Calculated properties

When a Ta$_2$W$_3$(101) slab (P4/mmm) (thickness t = 12.5 Å) is calculated with HSE12, the calculated band-gap energy is 0.00 eV.
We ran r²SCAN on a neutral Cu vacancy (site 2 of 3) in MgCu9In2 (C2/m) (36-atom cell) and found that its DOS near E$_F$ (about ±0.4 eV) is 0.355 states/eV per atom.
We ran PET-OMAD-S (machine-learned potential) on NaBC (P-6m2) and found that its modulus of rigidity (Hill average) is 90.54 GPa, its modulus of elasticity (Hill average) is 234.9 GPa, its C$_{11}$ is 497.7 GPa, its C$_{12}$ is 182.5 GPa, its C$_{13}$ is 51.43 GPa and its C$_{33}$ is 286.1 GPa.
When CaCu2Al (P63/mmc) is calculated with r2SCAN+D3(BJ)-ATM, the DOS near E$_F$ (about ±0.2 eV) is 0.404 states/eV per atom.
We ran r²SCAN on TaNb$_2$CrN$_2$ (P4/nmm) and found that its DOS near E$_F$ (about ±0.4 eV) is 0.486 states/eV per atom.
We ran vdW-DF2 on a Sn$_{\mathrm{Ga}}$ center in Hf$_2$Cu$_2$Ga (P4/mbm) (site fraction 1/6) (remark: doubtful: it includes the strain energy of another functional's geometry) and found that its energy of substitution is 0.30 eV.
When Cs2CdTe2 (Ibam) is calculated with GGA-PBEsol, the E$_{form}$ is -0.89 eV atom⁻¹.
When a Sr$_{\mathrm{Y}}$ center in Mg$_3$La$_4$Y (P4/mmm) (site fraction 1/4) is calculated with PET-MAD-S 1.6 (machine-learned potential) (remark: doubtful: it relaxed to a cell whose proportions differ from the given one's by over 8%), the energy of substitution is 0.37 eV.
We ran DD-PBE0 on Bi substituting for In (site 1 of 2) in bixbyite In2O3 (Ia-3) (1 in 16) and found that its calculated largest eigenvalue gap in the neighborhood of the Fermi level is 2.568 eV and its calculated energy gap between occupied and unoccupied states is 2.568 eV. In experiments on undoped In2O3 (Ia-3), the band gap is 2.62 eV (single crystal, indirect forbidden, optical absorption).
We ran r²SCAN on Ag6Ga4Al2Se5S7 (P1) and found that its avg. distance from S to its 4 NNs is 2.420 Å.
We ran HSE on a Sr$_2$ZnGa$_2$(010) slab (C2/m) (thickness t = 9.4 Å) and found that its DOS near E$_F$ (about ±0.2 eV) is 0.432 states/eV per atom.
We ran HISS on MgCd$_2$ZnO$_4$ (C2/m) and found that its calculated E$_g$^dir is 3.309 eV.
When a neutral V$_{\mathrm{Ni}}$ center in Ta$_2$FeIr$_2$NiZn$_2$ (P-4m2) (32 atoms per supercell, pure elements as reference) is calculated with GGA-PBEsol, the energy of formation is 1.74 eV.
We ran r2SCAN+D3(BJ) on Bi substituting for Pt (site 1 of 2) in VPt3S8 (P-3m1) (1 in 9) (remark: doubtful) and found that its net spin magnetization integrated over the cell is 3.985 Bohr magnetons.
We ran r²SCAN on a Bi$_{\mathrm{Ge}}$ center in ordered Mg$_2$Si$_{0.25}$Ge$_{0.75}$ (Pm-3m) (site fraction 1/6) and found that its cell length a is 6.411 Å, its ⟨d$_{NN}$⟩ (dopant site, 8-fold coordination) is 2.941 Å and its atomic volume change ΔΩ/Ω$_0$ is 3.054 %.
When a Zn$_{\mathrm{Pd}}$ center in ErPdCu$_4$ (F-43m) (site fraction 1/4) is calculated with HISS (remark: doubtful: the cells may be in different spin or electronic states, so their differences needn't come from the stated change), the DOS near E$_F$ (about ±0.4 eV) is 0.355 states/eV per atom, the electron spin polarization in an energy window around E$_F$ is 1.32 %, the net spin magnetization integrated over the cell is 12.61 Bohr magnetons and the largest on-site spin moment is 3.043 Bohr magnetons.
We ran SevenNet-l3i5 (machine-learned potential) on a neutral V$_{\mathrm{Sc}}$ center (site 2 of 2) in MgSc$_2$HfN$_4$ (P2/m) (32 atoms per supercell, pure elements as reference) and found that its energy of formation is 8.30 eV.
When a (11-20) slab of LaZrPd$_2$Sb$_2$ (≈9-Å-thick layer, indices in the ordered crystal's lattice basis) is calculated with GGA-PBEsol, the calculated band-gap energy is 0.00 eV.
We ran GGA-PBEsol on RuRhZnSn (F-43m) and found that its DOS near E$_F$ (about ±0.4 eV) is 0.361 states/eV per atom.
We ran PET-MAD-S 1.6 (machine-learned potential) on an ordered Mg$_{0.8}$Cd$_{0.2}$Te(11-20) slab (R3m) (thickness t = 9.1 Å) and found that its surface energy per unit area is 0.36 J m-2.
When Se substituting for Br in vacancy-ordered double perovskite Cs2TeBr6 (Fm-3m) (1 in 24) is calculated with GGA-PBEsol, the net spin magnetization integrated over the cell is 1 Bohr magnetons and the largest on-site spin moment is 0.294 Bohr magnetons.
We ran PET-OMat-S (machine-learned potential) on Mo substituting for Ti in B2 TiCo (Pm-3m) (1 in 16) and found that its energy of substitution is 1.10 eV.
When Sc$_3$RuGa$_2$Al$_3$ (P-62m) is calculated with r2SCAN+SOC, the volume per atom is 17.6 Å^3/atom.
When a trirutile WV$_2$O$_6$(001) slab (thickness t = 4.3 Å) is calculated with r²SCAN, the workfunction is 3.46 eV.